Calculated properties

Within r2SCAN, cleavage on the (10-11) plane of VSi2 (space group P6222) (C40 structure, a corrugated cut whose sides interlock by 0.03 Å, with Si outermost on both sides) (remark: r2SCAN probably overstates the clean faces' magnetism; this cut was chosen for its relaxed work, and a flat one may break fewer bonds) is found to have a max. atomic magnetic moment (rigid opening displacement δ = 0.45 Å) of 0.32 μ_B, a max. atomic magnetic moment (rigid opening displacement δ = 0.6 Å) of 0.36 μ_B, a max. atomic magnetic moment (rigid opening displacement δ = 0.8 Å) of 0.44 μ_B, a max. atomic magnetic moment (rigid opening displacement δ = 1.05 Å) of 0.56 μ_B, a max. atomic magnetic moment (rigid opening displacement δ = 1.4 Å) of 0.68 μ_B and a max. atomic magnetic moment (rigid opening displacement δ = 1.9 Å) of 0.66 μ_B.

Within RPBE on rescaled r²SCAN geometries, a freestanding (111) thin film (t = 2.96 nm) of cubic tantalum (space group Im3̄m) (31-atomic-layer-thick film) (remark: functionals differ widely on its moments) is found to have a highest atom-resolved magnetic moment of 0.00 μ_B.

Cleavage on the (111) plane of GaP (space group F-43m) (cut between atomic planes 2.36 Å apart, with Ga outermost on one side and P on the other) was studied in r2SCAN (remark: may depend on the slab's thickness), where its largest local moment μ_max in the unrelaxed, widely separated halves equals 0.16 μ_B.

Cleavage through a sheet of Ca on Co sites in the (0001) plane of Co (space group P63/mmc) (4.78 Ca per nm² or 1 per 4 primitive cells of the plane, neutral cell, cut between atomic planes 1.98 Å apart) was studied in PBEsol, where its max. atomic magnetic moment (rigid opening displacement δ = 2.2 Å) equals 1.82 μ_B and its largest local moment μ_max in the unrelaxed, widely separated halves equals 1.81 μ_B.

A freestanding (112̄0) thin film (t = 0.68 nm) of hexagonal ruthenium (space group P6₃/mmc) (5 atomic planes, ordered array of 5 Cl adatoms per nm² on the upper surface) was studied in RPBE on rescaled r²SCAN geometries (remark: functionals differ widely on its moments), where its highest atom-resolved magnetic moment equals 0.49 μ_B, its minimum local magnetic moment (negative if antiparallel to the largest) equals -0.37 μ_B and its sum of local magnetic moments per 11-atom cell equals 0.28 μ_B.

An unsupported Ø 0.79 nm nanowire with [0001] axial orientation, made of trigonal ditantalum nitride (space group P3̄m1) (18 atoms per unit cell, composition Ta₁₂N₆) was studied in RPBE on rescaled r²SCAN geometries, where its highest atom-resolved magnetic moment equals 0.18 μ_B, its minimum local magnetic moment (negative if antiparallel to the largest) equals -0.09 μ_B and its sum of local magnetic moments per 18-atom cell equals 0.67 μ_B.

Within RPBE on rescaled r²SCAN geometries, a freestanding (010) thin film (t = 0.2 nm) of orthorhombic Ru₂Si (space group Pnma) (1-atomic-layer slab) is found to have a highest atom-resolved magnetic moment of 1.58 μ_B, a minimum local magnetic moment (negative if antiparallel to the largest) of -0.08 μ_B and a sum of local magnetic moments per 6-atom cell of 6.08 μ_B.

Cleavage fracture on (210) planes in cubic nickel monoaluminide (space group Pm3̄m) (complementary Ni- and Al-terminated surfaces, initial interplanar distance 0.64 Å at the cleavage plane) was studied in r2SCAN (remark: r2SCAN probably overstates the clean faces' magnetism), where its largest local moment μ_max in the unrelaxed, widely separated halves equals 0.35 μ_B.